DFT-PBEsol predicts that rocksalt SrSe (at the r2SCAN+rVV10 geometry) (remark: on the structure from r²SCAN+rVV10) has an electronic permittivity of 5.34. Measurements on SrSe (Fm-3m) find an electronic permittivity of 4.33 (rock salt (B1)).